hafnon (HfO4Si), Cu at the Hf position (Cu_Hf), most favourable atomic arrangement for each defect charge by DFT-HSE06 (remark: not checked against measurements) → charge-state -1 relaxation volume, Fermi level pinned to the valence band edge -1.6 Å3, relaxation volume (charge state -1, electron reservoir at the CBM) -5.6 Å3